| Formula | Symmetry | Case | Theory | Remark | Result |
|---|---|---|---|---|---|
| rhombohedral AlLaO₃ | R3̄c | Asᵢ | r²SCAN with HSE06 band edges | a lower state may be missing | ZPL (e⁻ capture at q = +3) 2.77 eV; d_FC (electron capture, initial charge state +3) 1.62 eV; mean energy of the phonons coupled to electron capture by a center of charge +3 56 meV; lower bound to the Huang-Rhys S factor for electron capture at a centre in charge state +3 29.0; classical ΔE_b for nonradiative electron capture at charge +3 0.20 eV; PL band width W(300 K) for electron capture by the +3 state 0.80 eV |
| a-Ga-Sn-O (Ga:Sn = 1:1) containing an H_i defect | - | average over sites | HSE06 + transition-state theory with r²SCAN prefactors | a learned potential made the glass; not checked against measurements | log₁₀ Γ (Γ in s⁻¹), minimum-barrier O-to-O proton hop, charge +1, T = 100 °C 5.2; log₁₀ Γ (Γ in s⁻¹), minimum-barrier O-to-O proton hop, charge +1, T = 250 °C 7.4; log₁₀ Γ (Γ in s⁻¹), minimum-barrier O-to-O proton hop, charge +1, T = 400 °C 8.7 |
| *MoO₂I₂ → *MoOI₂ + *O on NH*-precovered Mo(321), 12.6 NH* nm⁻² | - | supercell area of 1.11 nm² | r²SCAN+rVV10//rev-vdW-DF2 | the same calculation in rev-vdW-DF2 missed its lab check on clean surfaces' barriers; it may split as it lands; the barrier may be too high, as the path starts above the reactants' lowest state; the layer rearranges into a higher form than its reference, and a lower one may exist | transition-state energy relative to the adsorbed reactant 1.09 eV |
| single Nb dopant replacing a host atom 4.3 Å under the Rh(111) surface | - | - | r²SCAN+rVV10 on rescaled rev-vdW-DF2 geometries | the same calculation in rev-vdW-DF2 missed its lab check on pure metals; the slab may have a lower magnetic state | substitutional energy of Nb at the Rh site (μ_Nb and μ_Rh from the pure solids) -1.98 eV |
| amorphous Al2O3 on amorphous InGa3Zn2O8 | - | O atom (bonded to 1 H at 0.98 Å, 1 Ga at 1.91 Å and 1 Zn at 2.04 Å; bonded to the added H; 1.6 Å into the amorphous InGa3Zn2O8 from the interface) at Sn on Ga's site with added H (charge 0; 1.1 Å into the amorphous InGa3Zn2O8 from the interface) in a stack | HSE06 hybrid DFT | one small model of the interface | ground-state IAO charge of O -0.89 e |
| the transition state for diffusion of F into the Cu(100) surface | - | the most weakly bound atom of an adsorbed layer of 10.2 F atoms/nm² (6 per cell), with the others left on the surface, between its most stable site on the surface and that 2.15 to 4.3 Å deep | rev-vdW-DF2 | the saddle leads to a state with another adatom moved | maximum host-atom displacement induced by all F atoms in the cell 1.22 Å; host-lattice strain energy per cell due to all F atoms 2.15 eV |
| wurtzite AlN | P63mc | Hf on Al's site next to a vacancy of Al, charge 0, spin 1, about Cs symmetry, nucleus: Al with 4 N at 1.87 to 1.89 Å, 1.89 Å from the atom with the most spin, mean of 2 alike | HSE06 hybrid DFT | the isotropic part lacks core polarization | ²⁷Al Fermi contact coupling A_iso -12.8 MHz; ²⁷Al anisotropic hyperfine constant b (A∥ = a + 2b) 0.66 MHz |
| MgZn3Se4 | P-43m | interstitial Ru, an ordered alloy | DD-RSH-CAM | a lower state may be missing; this method missed its lab check | maximum stable charge state 2 e; lowest stable charge state q 0.00 e |
| clean α-Al₂O₃(0001) surface | - | band of the Hf-Cl stretch of Cl bonded to Hf (mixed with the motion of the slab's own bonds; 2 modes per cell) at the reacting site before the step HfCl3* → HfCl2* + Cl* (earlier: HfCl4 dissociates at its bond to Cl), 1.4 nm² surface cell | rev-vdW-DF2 | other bonds also changed, which the equation doesn't show | mean bond distance of the stretching bonds 2.327 Å |
| structurally distorted (100)-oriented cubic TaN with a bare surface | - | Si atom (bonded to 3 H and Si, and to N of the surface) of intact adsorbed Si2H6, 0.65 nm⁻² coverage | r²SCAN on r²SCAN+rVV10 geometries | the thin slab distorts; the surface is metastable, as it has a lower form; at best metastable, as a reacted form is lower | Bader charge on Si in the ground state 1.93 e; final-state Bader charge of Si, including the core-hole charge 0.84 e; Bader electrons gained by the adsorbate upon core-hole creation (overestimates the charge transfer) 0.94 |
| substitutional fluorine impurity (F_O) in an amorphous oxide of In and Zn in the atomic ratio 1:5 | - | O site with original O–Zn bond lengths of 1.93, 1.99, 2.04 and 2.07 Å, E_F at the CBM, referenced to ½F₂ and ½O₂ | HSE06 (relaxed in HSE06) | a learned potential made the glass; not checked against measurements; one site in one model | energy of formation for charge state +1 -1.91 eV |
| initially bare TiN(100), after 11.2 exchanges per nm² of N for 2 O | - | one impact of a neutral 25 eV Ar atom, incident along the normal, aimed at a point 0.1 Å from the highest Ti atom, on a line that passes 0.10 Å from Ti at the top and 1.69 Å from O 0.4 Å above the top, slab at 0 K, at the moment of the greatest force on the projectile | PBEsol on r²SCAN geometries | not checked against measurements; one trajectory, not a mean | E_pot relative to the resting slab plus the isolated projectile 15.01 eV |
| monoclinic ZrO2 | P21/c | Al on Zr's site next to Sr on Zr's site, charge -3, atom: Sr with 7 O at 2.30 to 2.57 Å, part of the defect | r²SCAN ΔSCF | such values missed their lab check, which had only other elements | ΔE_B(Sr 3d) relative to Sr_Zr (q = -2) 0.22 eV; initial-state contribution to the Sr 3d core-level shift relative to substitutional Sr on the Zr site in charge state -2 0.19 eV; final-state screening term in ΔE_B(Sr 3d) relative to Sr_Zr(q = -2) 0.03 eV |
| one adsorbed S atom on an Ta(100) substrate | - | - | r²SCAN+rVV10 | - | minimum adatom–Ta distance at the TS of the lowest-barrier hop 2.41 Å; h_TS of the easiest hop (zero at the clean surface's outermost atom) 2.01 Å; Bader charge at the saddle point of the lowest-barrier hop -1.07 e; abs(μ_spin) on the adatom (Hirshfeld, easiest-hop saddle) 0.00 μB |
| V_O–F complex near the a-HfO₂/1L-WS₂ interface | - | a-HfO₂ side of interface 1, d = 1.1 Å | HSE06+D3(BJ) | one site in one model; the defect moves or rebonds away from this site; a lower structure may be missing; not checked against measurements | E_b relative to an isolated F atom (positive if bound), E_F at the valence-band maximum of monolayer WS₂ 3.64 eV; E_b relative to an isolated F atom (positive if bound), E_F at midgap of monolayer WS₂ 4.68 eV; energy to remove the bound F as a free atom, with E_F at the CBM of monolayer WS₂ 5.71 eV |
| C | Fd-3m | Al on C's site next to O on C's site, charge 0, spin 1/2, about Cs symmetry, nucleus: C with 4 C at 1.53 to 1.55 Å, 2.32 Å from the atom with the most spin, mean of 2 alike | PBEsol on HSE06 geometries | - | carbon-13 contact hyperfine coupling 38.9 MHz; ¹³C anisotropic hyperfine parameter b (A∥ = a + 2b) 4.94 MHz; N↑ − N↓ in the atom's Voronoi cell 0.042 electrons |
| one adsorbed Ge atom on an Ni(100) substrate | - | - | transition-state theory on r²SCAN+rVV10 with RPBE's prefactor | this method missed its lab check on barriers; the prefactor is assumed, and may be tenfold off | per-path rate constant for adatom exchange with a surface atom at 25 °C 1.1e-06 s⁻¹; per-path rate constant for adatom exchange with a surface atom at 100 °C 0.0058 s⁻¹; per-path rate constant for adatom exchange with a surface atom at 250 °C 100 s⁻¹; per-path rate constant for adatom exchange with a surface atom at 400 °C 22000 s⁻¹ |
| low-cristobalite SiO₂(101) (single-silanol coverage: 4.9 nm⁻²) | - | band of the bend of OH bonded to Hf and Si (mixed with the Si-O stretch of OH bonded to Si; bend of OH bonded to Si; the higher in wavenumber of 2 such; 2 modes per cell) at the reacting site before the step Hf-O-H* + TiCl4 → Hf-O-TiCl3* + HCl (earlier: HfCl4 binds at O-H and loses Cl as HCl, then H2O replaces the grafted group's Cl with OH, releasing HCl (three times)), 1.6 nm² surface cell | r²SCAN+rVV10 | not checked against measurements | IR intensity per cell with the field normal to the surface 25 km/mol |
| amorphous In-Ga oxide (In:Ga = 1:5) | - | Ga atom (bonded to 4 O; to 5 O without the defect; 2.64 Å from the defect) at an O vacancy with two H 4.0 and 5.8 Å away (charge +2; as one H on metal and a hydroxyl; the missing O was bonded to 3 Ga; the metals nearest to the vacant site are Ga at 2.1 Å, Ga at 2.2 Å, Ga at 2.6 Å, Ga at 2.8 Å and Ga at 3.0 Å) | r2SCAN meta-GGA | such values missed their lab check; a learned potential made the glass; includes a lasting rearrangement of the glass | nuclear quadrupole coupling constant C_Q of ⁷¹Ga 23.4 MHz; EFG asymmetry parameter η 0.56 |
| gaseous ZrFCl | - | name: chlorofluorozirconium | G0W0@ωB97X-D3(BJ)//ωB97X-D3(BJ) | not checked against measurements | binding energy of occupied level 1, counted from the highest, with levels of like energy grouped 7.5 eV; binding energy of occupied level 2, counted from the highest, with levels of like energy grouped 7.8 eV; binding energy of occupied level 3, counted from the highest, with levels of like energy grouped 11.9 eV; binding energy of occupied level 4, counted from the highest, with levels of like energy grouped 12.6 eV; binding energy of occupied level 5, counted from the highest, with levels of like energy grouped 14.8 eV; binding energy of occupied level 6, counted from the highest, with levels of like energy grouped 15.3 eV |
| H-free a-SiO_xC_y with 9 at.% C (cell composition Si₄₂C₁₀O₆₄) | - | reaction Si-O + CH3OH → Si-OCH3 + H-O of one molecule with one Si-O bond, scission of a representative 1.63 Å bond, with 4 O around the attacked silicon and 2 Si subtending 134° at the leaving oxygen | r²SCAN on r²SCAN+rVV10 geometries | barely checked against measurements; the glass is a bond-switching model; probably about 0.2 eV too low, to judge by coupled cluster on molecules | relative TS energy ΔE_TS (w.r.t. the gas-phase reactant and guest-free glass) 1.75 eV; activation energy relative to the molecule's lowest-energy state next to the bond 2.03 eV |
| Ga(OH)F(H₂O)-NHGa(OH)₂(H₂O) dissolved in water | - | prior to attack on the bond marked by the dash | ωB97M-V/SMD//B3LYP-D4 | - | Wiberg bond index (WBI) for the Ga-N bond to the departing group 0.52; intrinsic atomic orbital partial charge on the central gallium atom 1.42 e; intrinsic atomic orbital (IAO) charge of the departing nitrogen -0.96 e; ε_HOMO -10.938 eV; LUMO energy (may be a diffuse state) 0.304 eV |
| V_O in amorphous In-Al-Zn-O (In:Al:Zn = 3:1:2 at. ratio) | - | average over sites | HSE06 (relaxed in HSE06) | a learned potential made the glass; probably too shallow; leaves out levels buried in the valence band, so may be too shallow; some of its traps are shallow in r2SCAN, and may ionise in a larger cell | ε_def − E_CBM (occupied Kohn-Sham level), q = 0 -1.30 eV |
| cubic ordered Ga₀.₈₇₅Al₀.₁₂₅As | F4̄3m | Bᵢ, alloy with ordered site occupancies | G₀W₀@r²SCAN + r²SCAN relaxation energies | a lower state may be missing; spin-orbit coupling matters here, and is left out; not converged with the cell's size; not checked against measurements | trap level E_t − E_v (1-/1+) 1.25 eV |
| amorphous Ga-Zn oxide (Ga:Zn = 2:1) | - | O atom (bonded to 2 Ga and 1 Zn; 3.13 Å from the defect) at an O vacancy holding one H (charge -1; as H on metal; the missing O was bonded to 2 Ga and 1 Zn; nearest metals Ga at 1.4 Å, Zn at 1.8 Å, Ga at 2.2 Å, Ga at 3.1 Å and Ga at 3.2 Å) | r2SCAN meta-GGA | not checked against measurements; a learned potential made the glass; metals trap two of the electrons; without the cell's charged background, about 0.2 eV higher per unit of positive charge; with the core hole its sign may differ | initial-state contribution to the O 1s binding energy shift from the average over O atoms in the defect-free film 0.16 eV; defect-induced initial-state shift in the O 1s binding energy of the same atom -0.09 eV |
| the reaction Al(C2H5)3* → Al(C2H5)2* + C2H5* on Al/Sc-terminated Al3Sc(111) precovered with 6.9 Cl per nm² | - | 1.16 nm² cell | optB88-vdW//rev-vdW-DF2 | the same calculation in rev-vdW-DF2 missed its lab check on clean surfaces' barriers; the layer rearranges into a higher form than its reference, and a lower one may exist; it binds differently on the clean surface | transition-state destabilisation relative to the clean surface, both energies referenced to the gas (positive = less stable) 0.75 eV |
| adsorbed Si₃H₈ on iPr-amd-precovered (1.3 nm⁻²) Co/Si-terminated CoSi(100) | - | 1.56 nm² cell, iPr-amd: N,N'-diisopropylacetamidinate | rev-vdW-DF2 | this method missed its lab check on clean surfaces; an adsorbate has partly split; an adsorbed state may be short-lived; it may split as it lands; the clean surface's cell may differ in width | adsorption energy difference from the bare surface (positive if weaker) 0.28 eV |
| cubic Sc₂O₃ | Ia3̄ | F_O–Al_Sc center, energetically preferred configuration in each charge state | DD-r²SCAN | not checked against measurements | trap level E_t − E_v (0/1+) 5.92 eV; shift per unit pressure of the (+1/0) defect level measured from the valence band edge, E_T − E_V 7 meV/GPa; pressure coefficient of the energy separation from the (+1/0) level up to the CBM 1 meV/GPa |
| amorphous Ga-Zn oxide (Ga:Zn = 1:2) | - | O atom (bonded to 2 Ga and 2 Zn; 3.06 Å from the defect) at an O vacancy holding two H (charge +2; as one H on metal and a hydroxyl; the missing O was bonded to 4 Zn; nearest metals Zn at 1.8 Å, Zn at 1.9 Å, Zn at 2.1 Å, Zn at 2.4 Å and Zn at 3.4 Å) | r2SCAN meta-GGA | not checked against measurements; a learned potential made the glass; without the cell's charged background, about 0.2 eV higher per unit of positive charge; with the core hole its sign may differ | initial-state contribution to the O 1s binding energy shift from the average over O atoms in the defect-free film 0.09 eV; defect-induced initial-state shift in the O 1s binding energy of the same atom 0.07 eV |
| amorphous In-Ga-Zn oxide (In:Ga:Zn = 1:4:1) | - | In atom (bonded to 6 O; 3.59 Å from the defect) at interstitial H (charge -1; as a hydroxyl; nearest metals Ga at 2.5 Å, Zn at 2.7 Å, In at 2.7 Å, Ga at 3.0 Å and In at 3.0 Å) | r2SCAN meta-GGA | such values missed their lab check, which had only other elements; a learned potential made the glass; it may ionize in a larger cell; metals trap two of the electrons, and in HSE06 such forms are almost never as stable as charge +1; includes a lasting rearrangement of the glass | ¹¹⁵In NMR quadrupolar coupling parameter C_Q 264 MHz; EFG asymmetry parameter η 0.70 |
| aluminum (100) surface, bare before adsorption, with 0.8 × 10¹⁴ Br atoms/cm² adsorbed | - | removal of one surface atom as Al(g), 1.27 nm² supercell | rev-vdW-DF2//r²SCAN+rVV10 | not checked against measurements; an upper bound | removal energy at the easiest site found, with any ligands taken from the surface 3.49 eV |
| interstitial-type Cu defect near the boundary of non-crystalline HfO₂ on non-crystalline In₃GaZn₂O₈ | - | in amorphous In₃GaZn₂O₈, 0.5 Å from interface 2, coordinated by 4 O and 1 Zn in charge state +3 and by 2 O and 1 Zn in charge state +1 | TASK | one site in one model; the glass itself may hold the carrier; includes a wider rearrangement of the stack | ε(+2/+1) − E_VBM, a-In₃GaZn₂O₈ 1.43 eV |